{"formula": "Pd4Au3", "sg": "Immm", "xc": "r²SCAN", "product of resistivity and electron mean free path along the least favourable axis [×10⁻¹⁶ Ω m²]": 14.0}
{"formula": "ScMg6Zr", "sg": "P4/mmm", "xc": "r²SCAN", "product of resistivity and electron mean free path along the least favourable axis [×10⁻¹⁶ Ω m²]": 35.2}
{"formula": "Mg2Pt4AlSi3", "sg": "P-4m2", "xc": "r²SCAN", "product of resistivity and electron mean free path along the least favourable axis [×10⁻¹⁶ Ω m²]": 15.3}
{"formula": "tetragonal Fe2Sc3B2N3", "sg": "No. 139", "xc": "r²SCAN", "product of resistivity and electron mean free path along the least favourable axis [×10⁻¹⁶ Ω m²]": 41.3, "spin polarization of the current [%]": 28}
{"formula": "YCo2Ga", "sg": "Pmma", "xc": "r²SCAN", "product of resistivity and electron mean free path along the least favourable axis [×10⁻¹⁶ Ω m²]": 77.1}
{"formula": "orthorhombic FeCo5Pt12", "sg": "No. 65", "xc": "r²SCAN", "product of resistivity and electron mean free path along the least favourable axis [×10⁻¹⁶ Ω m²]": 15.4, "spin polarization of the current [%]": 56}
{"formula": "orthorhombic Ba5SrZn6", "sg": "No. 65", "xc": "r²SCAN", "product of resistivity and electron mean free path along the least favourable axis [×10⁻¹⁶ Ω m²]": 20.2}
{"formula": "monoclinic Sc5Mg5Ag2", "sg": "No. 12", "xc": "r²SCAN", "product of resistivity and electron mean free path along the least favourable axis [×10⁻¹⁶ Ω m²]": 19.7, "spin polarization of the current [%]": -9}
{"formula": "tetragonal Ce2Ni2In", "sg": "No. 127", "xc": "r²SCAN", "product of resistivity and electron mean free path along the least favourable axis [×10⁻¹⁶ Ω m²]": 17.8}
{"formula": "hexagonal Zr3Ni2IrAl3", "sg": "No. 189", "xc": "r²SCAN", "product of resistivity and electron mean free path along the least favourable axis [×10⁻¹⁶ Ω m²]": 34.1}
{"formula": "tetragonal Y5Mg4Ru4", "sg": "No. 87", "xc": "r²SCAN", "product of resistivity and electron mean free path along the least favourable axis [×10⁻¹⁶ Ω m²]": 31.1}
{"formula": "FePd9Al2", "sg": "P4/mmm", "xc": "r²SCAN", "product of resistivity and electron mean free path along the least favourable axis [×10⁻¹⁶ Ω m²]": 32.4}
{"formula": "tetragonal Ti2MnIr2AgAl2", "sg": "No. 115", "xc": "r²SCAN", "product of resistivity and electron mean free path along the least favourable axis [×10⁻¹⁶ Ω m²]": 24.4}
{"formula": "Y2FeIrGa4", "sg": "Amm2", "xc": "r²SCAN", "product of resistivity and electron mean free path along the least favourable axis [×10⁻¹⁶ Ω m²]": 49.0}
{"formula": "tetragonal La2Pd3AuSn4", "sg": "No. 115", "xc": "r²SCAN", "product of resistivity and electron mean free path along the least favourable axis [×10⁻¹⁶ Ω m²]": 19.9}
{"formula": "NiPdGa", "sg": "Pnma", "xc": "r²SCAN", "product of resistivity and electron mean free path along the least favourable axis [×10⁻¹⁶ Ω m²]": 23.3}
{"formula": "Y3Sc2Sn3", "sg": "P63/mcm", "xc": "r²SCAN", "product of resistivity and electron mean free path along the least favourable axis [×10⁻¹⁶ Ω m²]": 50.2, "spin polarization of the current [%]": 57}
{"formula": "hexagonal HoMgIn", "sg": "No. 189", "xc": "r²SCAN", "product of resistivity and electron mean free path along the least favourable axis [×10⁻¹⁶ Ω m²]": 107}
{"formula": "tetragonal Pd6Ga2Al", "sg": "No. 136", "xc": "r²SCAN", "product of resistivity and electron mean free path along the least favourable axis [×10⁻¹⁶ Ω m²]": 15.4}
{"formula": "Lu3BC3", "sg": "Cmcm", "xc": "r²SCAN", "product of resistivity and electron mean free path along the least favourable axis [×10⁻¹⁶ Ω m²]": 55.1}
{"formula": "tetragonal Hf3Pd2Zn", "sg": "No. 99", "xc": "r²SCAN", "product of resistivity and electron mean free path along the least favourable axis [×10⁻¹⁶ Ω m²]": 31.9, "spin polarization of the current [%]": -31}
{"formula": "tetragonal CaYMg", "sg": "No. 129", "xc": "r²SCAN", "product of resistivity and electron mean free path along the least favourable axis [×10⁻¹⁶ Ω m²]": 206}
{"formula": "Pd7AuSb2", "sg": "I4/mmm", "xc": "r²SCAN", "product of resistivity and electron mean free path along the least favourable axis [×10⁻¹⁶ Ω m²]": 15.9}
{"formula": "PdIn6Bi2", "sg": "P-62m", "xc": "r²SCAN+rVV10", "product of resistivity and electron mean free path along the least favourable axis [×10⁻¹⁶ Ω m²]": 18.7}